With PBEsol, we obtain for In₂GaSb₃ (space group P3m1) (+4.5% biaxial strain in the (10-10) plane, other dimensions held) a ⟨dNN⟩ of 2.801 Å, a minimum distance from Sb to its nearest neighbors of 2.746 Å and a longest Sb–X distance (X = first-shell neighbor) of 2.930 Å.

Calculations on CsCl-type NiGa (on the lattice of NiAl) with PBEsol yield a ⟨dNN⟩ of 2.479 Å and an average distance from the Ga site to its 8 nearest neighbors of 2.479 Å.

Calculations on InNiO₃ (space group P4mm) (on the lattice of BiNiO3) with PBE yield a ⟨dNN⟩ of 1.978 Å and an average distance from the In site to its 4 nearest neighbors of 2.241 Å.

With PBEsol, we obtain for BaSrHf2O6 (space group Fm-3m) (on the lattice of BaSrTi2O6) a ⟨dNN⟩ of 2.129 Å and an average distance from the Hf site to its 6 nearest neighbors of 1.966 Å.

Calculations on NaLi₂CuTiSe₄ (space group P4̄2m) (-3% biaxial strain in the (001) plane, other dimensions held) with PBE yield a ⟨dNN⟩ of 2.479 Å, a minimum distance from Li to its nearest neighbors of 2.565 Å and a longest Li–X distance (X = first-shell neighbor) of 2.565 Å.

With PBE+D3(BJ), we obtain for ordered Hf₀.₅Zr₀.₅O₂ (space group P3̄m1) (+6.75% shear strain between [1-100] and [11-20]) a ⟨dNN⟩ of 2.075 Å, a minimum distance from Zr to its nearest neighbors of 2.079 Å and a longest Zr–X distance (X = first-shell neighbor) of 2.151 Å.

Calculations on Sn₂ScTaO₆ (space group P4/mmm) (on the lattice of Sn2AlTaO6) with PBE yield a ⟨dNN⟩ of 2.092 Å and an average distance from the Sc site to its 6 nearest neighbors of 1.991 Å.

Calculations on TiO₂ (titania) (space group Fm3̄m) (on the lattice of ZrO2) with PBE yield a ⟨dNN⟩ of 2.215 Å and an average distance from the Ti site to its 8 nearest neighbors of 2.215 Å.